Calculated properties

Ti2Pt2S6TeSe (P1) | r2SCAN+D3(BJ) | mean separation ⟨d⟩ between tellurium and its 3 closest neighbors 2.699 angstrom